DFT results

formula & space group & functional & result \\
\hline
monoclinic NbS$_{4}$I & C2/c & r²SCAN+rVV10 & single-crystal elastic constant C44 8.8 GPa; single-crystal elastic constant C55 21.5 GPa; single-crystal elastic constant C66 0.6 GPa; single-crystal elastic constant C15 -0.2 GPa; single-crystal elastic constant C25 -2.0 GPa; single-crystal elastic constant C35 -37.9 GPa \\
tetragonal FeDySi & P4/nmm & r2SCAN & single-crystal elastic constant C11 155 GPa; single-crystal elastic constant C12 53.0 GPa; single-crystal elastic constant C13 76.6 GPa; single-crystal elastic constant C33 131 GPa; single-crystal elastic constant C44 49.8 GPa; single-crystal elastic constant C66 84.6 GPa \\
tetragonal AuNb$_{2}$Ti & P4mm & r2SCAN & single-crystal elastic constant C11 224 GPa; single-crystal elastic constant C12 149 GPa; single-crystal elastic constant C13 124 GPa; single-crystal elastic constant C33 238 GPa; single-crystal elastic constant C44 47.8 GPa; single-crystal elastic constant C66 52.2 GPa \\
cubic Fe$_{4}$CoZnO$_{8}$ & F-43m & r²SCAN+U & single-crystal elastic constant C11 252 GPa; single-crystal elastic constant C12 150 GPa; single-crystal elastic constant C44 94.7 GPa \\
tetragonal AuFeO$_{4}$ & I4$_{1}$md & r²SCAN+U & single-crystal elastic constant C11 384 GPa; single-crystal elastic constant C12 44.2 GPa; single-crystal elastic constant C13 154 GPa; single-crystal elastic constant C33 399 GPa; single-crystal elastic constant C44 96.1 GPa; single-crystal elastic constant C66 22.4 GPa \\
orthorhombic Ag$_{6}$Y$_{5}$La & Cmmm & r2SCAN & single-crystal elastic constant C44 29.1 GPa; single-crystal elastic constant C55 31.4 GPa; single-crystal elastic constant C66 22.4 GPa \\
orthorhombic SnGaF$_{5}$ & Immm & r2SCAN & single-crystal elastic constant C44 6.9 GPa; single-crystal elastic constant C55 3.1 GPa; single-crystal elastic constant C66 36.5 GPa \\
monoclinic Na$_{2}$PdN$_{4}$O$_{12}$ & P2$_{1}$/c & r2SCAN & single-crystal elastic constant C44 11.3 GPa; single-crystal elastic constant C55 8.2 GPa; single-crystal elastic constant C66 14.5 GPa; single-crystal elastic constant C15 3.7 GPa; single-crystal elastic constant C25 2.2 GPa; single-crystal elastic constant C35 -5.2 GPa \\